SevenNet-l3i5 (machine-learned potential) gives a neutral Si-on-Au antisite in AuCuSi2 (P2/m) (32-atom cell, from the pure elements) a ΔEf of 0.5 eV.

DFT (PBEsol) predicts that a neutral barium vacancy (12-fold site) in Ba5Bi3O (Fmmm) (36-atom supercell, elemental reference states) has a ΔEf of 2.7 eV.

HSE06 hybrid DFT gives a neutral Sn vacancy in Pd3Sn2S2 (I213) (28-atom cell, from the pure elements) (remark: doubtful: it includes the strain energy of another functional's geometry) a ΔEf of 1.2 eV.

MACE-MPA-0 (machine-learned potential) gives a neutral tantalum vacancy (site 1 of 3) in Ta3NbC (P-1) (30-atom supercell, elemental reference states) a ΔEf of 3.2 eV.